First-principles data

When Li2AcBSeS3 [Cm] is calculated with r²SCAN, the volumetric mass density is 4.499 g/cm³, the avg. NN distance rNN is 2.226 Å, the lattice parameter along the a axis is 7.590 Å, the b lattice parameter is 8.988 Å, the c is 5.931 Å and the β (conventional cell) is 128.9 deg.
When MgPd2Ga [P4/mmm] is calculated with PBEsol, the lowest zone-center optical phonon frequency (negative if imaginary) is 116.3 1/cm.
When CuCoS2 [P21/m] is calculated with HSE06 (remark: doubtful), the ΔEf is -0.48 eV/atom.
When Ti3Au [P4/mmm] (+2% biaxial strain in the (001) plane) is calculated with HSE12s (remark: without LO-TO splitting), the maximum zone-center phonon frequency (no LO-TO splitting) is 269 1/cm.